Simulation summary

Q: What does r2SCAN meta-GGA give for an interstitial Sc in fluorinated silica glass (SiOF) containing 7% F (net charge +2, mean of per-cell minimum-energy sites) (remark: this method missed its lab check; the glass is a bond-switching model)?
A: The d_min(Sc–X), X = any neighbouring atom is 2.21 Å.